{"compound": "bilayer of GaSe-type In2SSe (S-In-In-Se from the bottom) in AbbA BccB stacking", "system": "stacking listed bottom to top, anions in uppercase", "method": "LDA", "remark": "not checked against measurements", "theoretical band gap [eV]": 1.19}